Simulation summary

Crystal  Functional  Remark  Result  experiment
KNbO3/Ca0.5Pb0.5ZrO3 on SrZr0.75Sn0.25O3(001)  a dielectric-dependent hybrid + spin-orbit coupling  this method failed a lab check: barrier for electrons  CBO (Ca0.5Pb0.5ZrO3 − KNbO3) 2.243 eV  -
PdSe2/In2Se3-oct bilayer  r²SCAN+rVV10  -  interfacial binding energy (Eb) 13.78 meV/Å²; d_int 3.284 Å; interfacial dipole shift -0.111 eV  -
SrZrO3/Ba0.5Ca0.5Hf0.25Sn0.75O3 (substrate: Ba0.5Ca0.5Hf0.25Sn0.75O3(001))  a dielectric-dependent hybrid + spin-orbit coupling  this method failed a lab check: barrier for electrons  CBO (Ba0.5Ca0.5Hf0.25Sn0.75O3 − SrZrO3) -1.032 eV  -
GaN/AlN (substrate: Al0.9375Ga0.0625N(0001))  HSE06 + spin-orbit coupling  -  CBO (AlN − GaN) 1.413 eV; calculated band gap of GaN 3.322 eV; calculated band gap of AlN 5.602 eV  the interface of GaN with AlN: conduction band offset 2.05 eV (in size, along [0001])
NiSb in contact with AlSb(001)  DFT-r2SCAN  -  energy per unit interface area 0.72 J/m2  -
InAs/InAs0.4375P0.5625 on InP(001)  HSE06 + spin-orbit coupling  -  CBO (InAs0.4375P0.5625 − InAs) 0.273 eV; VBO (InAs − InAs0.4375P0.5625) 0.305 eV; calculated band gap of InAs 0.319 eV; calculated band gap of InAs0.4375P0.5625 0.896 eV  -
film of cubic LaCd(100) on tetragonal Cu2HgSiTe4(001)  r²SCAN+rVV10  this method failed a lab check: work of separation  work of separation W_sep 2.56 J/m2  -
Ta2C in contact with O-terminated diamond(001)  r²SCAN with HSE06 band edges  this method failed its lab check  n-type barrier height 3.16 eV; p-type barrier height 2.14 eV  -